Computed values

| Formula | Case | Theory | Remark | Result |
|---|---|---|---|---|
| methyl-terminated amorphous SiO₂ with residual OH (2.8 Si-CH₃ and 1.4 OH per nm²), a model of SiOCH | reaction O-H* + MoOF4 → O-MoOF3* + HF, 10 Pa gas pressure, 1.45 nm² cell | transition-state theory on optB88-vdW//r2SCAN+rVV10 | r2SCAN+rVV10 missed its lab check on sticking probabilities; one patch of a glass that a learned potential made; the slab may have a lower form | activation energy for reaction out of the adsorbed state from the Arrhenius equation at 250 °C 0.71 eV; log k (base 10, k in s⁻¹) for the surface reaction from the adsorbed state at 250 °C 5.6; decadic logarithm of the reverse reaction rate constant, k in s⁻¹, at 250 °C 8.4; log10 of the fraction of impinging molecules that react at 250 °C -4.1 |
| InGaZnO₄ with an amorphous structure | O atom (bonded to 2 In and 1 Ga; 3.65 Å from the defect) at interstitial H (charge +1; as a hydroxyl; nearest metals Zn at 2.2 Å, Ga at 2.3 Å, In at 2.4 Å, In at 2.6 Å and Zn at 2.7 Å) | r2SCAN meta-GGA | not checked against measurements; a learned potential made the glass; without the cell's charged background, about 0.2 eV higher per unit of positive charge; with the core hole its sign may differ | initial-state O 1s core-level binding energy shift relative to the O average in the defect-free film -0.34 eV; initial-state ΔBE(O 1s) vs. the same atom without the defect 0.24 eV |